Simulation summary

Crystal  Case  Method  Remark  Result
V_O containing one H in amorphous In_1Ga_2Zn_1O_x  charge state +1, H bonded to Zn (1.71 Å) and In (1.97 Å), closest O 2.79 Å away from H  r²SCAN  a learned potential made the glass; this method's wavenumbers just missed their lab check  highest harmonic wavenumber of H 1379 cm-1; Bader charge of H -0.49 e
amorphous HfO2 film surface with an areal OH density of 6.7/nm²  reaction [C6H13S]* + Hf(NMe2)4 → NMe2* + [C6H13S]Hf(NMe2)3 (Hf(NMe2)4 = tetrakis(dimethylamido)hafnium) at a full inhibitor layer of hexanethiol (bound by HexSH + OH* → C6H13S* + H2O; 4.2 per nm²), less one molecule per cell,, 1.19 nm² periodic slab model  r2SCAN+rVV10  not checked against measurements; from a constrained structure, not a true saddle; one patch of a glass that a learned potential made; the constraint may raise the top  transition-state energy (relative to the separated reactants) 0.31 eV; activation barrier (from the adsorbed state) 1.10 eV
polar orthorhombic (Pca21) Hf0.5Zr0.5O2 with Al on 6.25% of the cation sites and compensating vacancies on 1.56% of the O sites  (001) film at -1% biaxial strain, one quasi-random Hf15Zr15Al2O63 cell, uniform polarization reversal with the polar and spacer layers swapping roles  HSE06 on r2SCAN+rVV10 geometries  -  calculated band gap (at the transition state) 5.19 eV
H-terminated Si(111) with one H per top-layer Si atom  etch step (*Si)2SiBr2 + Br(g) → (*Si)SiBr3 + *Si• (Br• breaking the Si-Si back bond; once the site has reacted with 1 HBr), in-plane supercell area: 1.15 nm2  r2SCAN+rVV10  this method missed its lab check on barriers; its electronic state is in doubt; semilocal DFT tends to lower or remove radicals' barriers; the path was followed in a higher electronic state; the saddle covers only a later part of the step; the saddle covers only part of the step  reverse barrier 0.33 eV
(100)-oriented Si0.5Ge0.5 (2×1 reconstruction, starting termination of one H per dimer atom, subsequent HF uptake of 0.8 nm⁻²)  recoil ejection of GeH2 from the surface, kick along the outward normal to the group GeH2 as a whole, which has 1 Ge-Si and 1 Ge-Ge bonds to the surface and whose Ge lies 1.38 Å below the highest atom, 1.22 nm² cell at 0 K, one trajectory after a recoil of 5.391 eV  r2SCAN molecular dynamics  -  gain in potential energy (at 14.8 fs) 0.80 eV; gain in potential energy (at 29.8 fs) 2.02 eV; gain in potential energy (at 50.8 fs) 3.31 eV; gain in potential energy (at 85.3 fs) 4.13 eV; gain in potential energy (at 154.3 fs) 4.51 eV; gain in potential energy (at 289.3 fs) 4.57 eV
elementary step CH2CHC* → CHCHC* + H* on the Si-terminated (011) surface of IrSi (axes b < a < c)  -  harmonic transition-state theory on r2SCAN+rVV10//rev-vdW-DF2  the same calculation in rev-vdW-DF2 missed its lab check on barriers  log10 of the forward rate constant in s⁻¹ (200 °C) 6.0; log10 of the forward rate constant in s⁻¹ (300 °C) 7.2; log10 of the forward rate constant in s⁻¹ (400 °C) 8.1; log10 of the backward rate constant in s⁻¹ (300 °C, per site at unit coverages) 7.0
amorphous MoO3 with 4.1 × 10¹⁴ OH/cm² (model of Mo native oxide)  reaction Ru(tmm)(CO)3 → C7H5O3Ru* + H* (by C-H scission; Ru(tmm)(CO)3 = tricarbonyl(trimethylenemethane)ruthenium), 1.46 nm² periodic slab model  rev-vdW-DF2//r2SCAN+rVV10  not checked against measurements; one patch of a glass that a learned potential made  reaction energy (from the separated reactants to the adsorbed products) -0.83 eV
polar Pca2₁ Hf0.5Zr0.5O2 with cation-site Ga and anion-site F fractions of 3.12% and 1.56% respectively  at zero stress, one Zr16Hf15GaO63F SQS realization, spatially uniform switching, roles of polar and spacer layers exchanged  HSE06 on r2SCAN+rVV10 geometries  not checked against measurements; may be too low, as this method's own top may lie elsewhere; another path to the same state is lower  switching barrier 47.9 meV per formula unit
aqueous [In(CHN4)(H2O)5]²⁺  octahedral, singlet, ligand bound by 1 ring N; ligand, in any protonation state: tetrazolate  B3LYP-D4/C-PCM with 12 explicit outer waters  -  mean bond length from In to the ligand's ring N 2.204 Å; mean bond length from In to water 2.210 Å; number of hydrogen bonds donated to the outer waters 10; number of hydrogen bonds accepted from the outer waters 2
Ru(0001) (clean surface)  inhibitor layer of pinacolborane (bound by HBpin → BC6H12O2* + ½ H2), 1.57 nm² periodic slab model  optB88-vdW//r2SCAN+rVV10  r2SCAN+rVV10 missed its lab check on layers' densities and losses  saturation coverage (until sites run out or further molecules gain over 1.6 eV less than the first) 2.5 molecules per nm²
lone iridium adatom on Ir(100)  -  r2SCAN+rVV10  this method missed its lab check on barriers  hopping diffusion barrier in the easiest direction 1.238 eV; barrier for exchange with a surface atom 0.594 eV
4H-SiC  point defect B(C), 4H structure, k site of the C sublattice, defect charge -1  r²SCAN  -  displacement of B from the lattice site 0.01 Å